DFT results

1. Ga7P2Sb5 in Cm, neutral Ga vacancy (site 7 of 7), 42-atom cell, from the pure elements: DFT (PBEsol) formation energy E_f 2.52 eV
2. LN-type zinc metatitanate, vanadium-on-Ti substitution, 1/8 substitution: HSE06 hybrid DFT calculated ε(lowest unoccupied) − ε(highest occupied) 2.764 eV, net μ_spin per cell 1 μ_B, maximum local spin moment 0.970 μ_B
3. ordered GaAs0.5Sb0.5 in Pmn21, Ge-on-Ga substitution (GeGa) (site 3 of 4), 1/16 substitution: HSE06 hybrid DFT (remark: doubtful) substitutional energy 1.49 eV
4. Ga2 Ge1 Te1 in I-42d: vdW-DF2 calculated bandgap energy 0.00 eV
5. Ge2 Mn2 Zr1 in I4/mmm: HSE06 hybrid DFT total magnetic moment per atom 1.38 μB per atom
6. Mo1 Pt1 Se6 V1, two-dimensional (2D) nanosheet: optB86b-vdW E_vac − EF 5.53 eV
7. SnGeSeTe in Pm, sheet, 1 layer: rev-vdW-DF2 calculated bandgap energy 0.53 eV
8. ordered Mg0.25Cd0.25Zn0.5Te(11-20) in R3m, 8.8 Å thick film: r2SCAN meta-GGA ionization energy 5.64 eV
9. LiAuH2 in R-3m, (11-20) surface, 7.8 Å film: r²SCAN+D3(BJ)-ATM (remark: doubtful: the k-points may have missed a band edge, or a crossing of bands) calculated Eg (direct) 1.833 eV
10. D019 Mn3Ge, Ag-on-Ge substitution (AgGe), 1/6 substitution: DFT (PBEsol) substitutional energy 2.46 eV
11. C3 Ge1 Si3 Sn1 in Pm, neutral vacancy on the Ge sublattice (VGe), 32-atom supercell, elemental reference states: r2SCAN meta-GGA formation energy E_f 1.37 eV
12. Co1 P1 Te1(001) in P213, 11.5 Å thick film: DFT-LDA ionization energy 4.93 eV
13. Al6 Sc2 Y1(10-10) in P6/mmm, 6.7 Å thick film: SG4 E_vac − EF 4.33 eV
14. Pt1 Ta2 W1 in Ama2: HSE06 hybrid DFT calculated bandgap energy 0.00 eV
15. C3 N3 Ti4 V2 in P3m1, O-on-N substitution (O_N) (site 2 of 3), 16.7% O substitution: TM near-Fermi-level density of states (DOS, window half-width ≈ 0.4 eV) 0.457 states/eV per atom
16. Ag2 Mg6 Rh1 in P-3m1, neutral interstitial O atom (O_i), 36-atom supercell, elemental reference states: HSE06 hybrid DFT (remark: doubtful: it includes the strain energy of another functional's geometry) formation energy E_f -3.92 eV